Formula; Space group; System; experiment; Theory; Remark; Result
PbGeTi₂O₆; I4mm; -; -; HSE06; doubtful: the step to a band edge, which was taken from another method's bands, may not hold here; calculated VBM–CBM gap 3.00 eV
PVO₄; I-4; -; -; PBE; without LO-TO splitting; highest Γ-point phonon frequency 987 cm-1
BiCuSeO; P4/nmm; (100)-oriented surface, film 7.8 angstroms in thickness; -; PBEsol; -; γ_surf 0.52 J m-2
Ruddlesden-Popper Ba₂RuO₄; -; (001)-oriented surface, film 20.0 angstroms in thickness; -; LDA; -; density of electronic states g(E) within roughly 0.2 eV on either side of the Fermi level 0.577 states/eV per atom
MgCd2ZnO4; Pm; As substituting for O (next to 1 Cd, 1 Mg and 2 Zn), 6.25% As; -; HSE06; doubtful; calculated max. energy gap near E_F 1.113 eV
B1 cadmium monosulfide; -; (110)-oriented surface, film 13.3 angstroms in thickness; -; PBEsol; -; "average nearest-neighbor distance 2.624 Å; separation of the film's two opposite outermost atomic planes 11.47 Å; minimum interatomic distance 2.568 Å"
Ge₇C; P-3m1; -; -; LDA; -; density of electronic states g(E) within roughly 0.4 eV on either side of the Fermi level 0.121 states/eV per atom
lithium selenoindate; Pna2₁; (010)-oriented surface, film 8.6 angstroms in thickness; bulk LiInSe2 (orthorhombic, Pna21): band gap = 2.86 eV (direct); PBE+D3; -; calculated VBM–CBM gap 1.85 eV
fluorite-type cobalt disilicide; Fm-3m; (110)-oriented surface, film 5.6 angstroms in thickness; -; PBEsol; -; "average nearest-neighbor distance 2.278 Å; separation of the film's two opposite outermost atomic planes 3.776 Å; minimum interatomic distance 2.263 Å"
SnGeSSe; P2₁/m; -; -; PBE0@PBE; -; calculated lowest direct band-gap energy E_dir 1.772 eV
BiSbSeTe2; Pm; sheet, 2 layers; -; PBE+D3(BJ); -; "average nearest-neighbor distance 2.956 Å; out-of-plane distance between the outermost atoms 17.50 Å; avg. interlayer spacing 9.998 Å"
ordered MnS₀.₅Te₀.₅; R3m; (11-20)-oriented surface, film 4.2 angstroms in thickness; -; PBEsol; doubtful: it includes the strain energy of another functional's geometry; γ_surf 0.42 J m-2
ordered Mg₀.₂₅Zn₀.₇₅O; P3m1; (11-20)-oriented surface, film 8.1 angstroms in thickness; -; vdW-DF; -; conduction band minimum below the vacuum level 3.68 eV
Cu2InAlO4; P-3m1; Pb substituting for Al, 1 in 4; -; PBEsol; doubtful; "net spin magnetic moment per cell 0.109 μ_B; largest local spin magnetic moment μ_spin 0.022 μ_B"
TiGeO₄; P-42₁m; (001)-oriented surface, film 17.6 angstroms in thickness; -; PBE; -; ionization potential 5.73 eV
ScAsSeTe2; -; sheet; -; HSEsol; -; calculated VBM–CBM gap 0.73 eV
CoFe; -; (110) film, thickness ≈ 10 Å; -; PBE; -; "unit-cell edge length a 2.845 Å; lattice constant b 4.023 Å; average nearest-neighbor distance 2.423 Å; out-of-plane distance between the outermost atoms 8.087 Å"
SiO2; -; (110) film, about 9 Å thick; -; RPBE; -; ionization potential 7.59 eV
GeSi3C4; P3m1; N substituting for C (site 1 of 4), 1 in 16; -; LDA; doubtful: it includes the strain energy of another functional's geometry; ΔE_sub -0.50 eV
TiHfCN; R3m; (11-20) surface, 9.4 Å film; -; PBE; -; workfunction 3.35 eV
CuPt-type In₀.₅Al₀.₅P; -; (11-20)-oriented surface, film 6.0 angstroms in thickness; -; AM05; -; ionization potential 5.24 eV
Si3Ge3N8; Pm; neutral Si vacancy (site 3 of 3), 28-atom cell; -; PBE; -; net spin magnetic moment per cell 4 μ_B
PtNiSi₂; Pmn2₁; -; -; PW91; -; calculated VBM–CBM gap 0.00 eV
TaMoSSe₃; P3m1; arsenic at the sulfur position (As_S), 1 out of 4; -; r²SCAN+D3(BJ); -; "unit-cell edge length a 3.355 Å; cell length c 12.81 Å; mean dopant–neighbour distance over the 3 closest atoms 2.552 Å; change in cell volume per atom 0.822 %"